crystal & system & theory & remark & result \\
\hline
the reaction MoO2Cl2* → MoO2Cl* + Cl* on Mo(110) precovered with 23.2 B per nm² & 1.12 nm² cell & harmonic transition-state theory on rev-vdW-DF2 & this method missed its lab check on clean surfaces' barriers; may be too fast, as any rise to the separated fragments isn't counted & log10 of the forward rate coefficient in s⁻¹ at 200 °C 7.3; log10 of the forward rate coefficient in s⁻¹ at 300 °C 8.2; log10 of the forward rate coefficient in s⁻¹ at 400 °C 8.8; log₁₀ of the surface reaction probability per collision from the gas phase at 300 °C 0.0 \\
CH$_{2}$C(CH)O* + O* -> CHC(CH)O* + OH* on Ru (10$\bar{1}$5) & - & harmonic transition-state theory on optB88-vdW//rev-vdW-DF2 & the same calculation in rev-vdW-DF2 missed its lab check on barriers & log10 k$_{fwd}$ (s⁻¹ per site, unit coverages) at 200 °C -3.8; log10 k$_{fwd}$ (s⁻¹ per site, unit coverages) at 300 °C -0.8; log10 k$_{fwd}$ (s⁻¹ per site, unit coverages) at 400 °C 1.3; log10 of the reverse rate constant in s⁻¹ at 300 °C, per site at unit coverages 2.5 \\
surface reaction CH$_{2}$CCCHCHC_ads → CHCCCHCHC_ads + H_ads on single-crystal Rh(211) & - & harmonic transition-state theory on rev-vdW-DF2 & this method missed its lab check on barriers & log10 of the forward rate coefficient in s⁻¹ at 200 °C 7.8; log10 of the forward rate coefficient in s⁻¹ at 300 °C 8.8; log10 of the forward rate coefficient in s⁻¹ at 400 °C 9.5; log10 of the reverse rate constant in s⁻¹ at 300 °C, per site at unit coverages 6.6 \\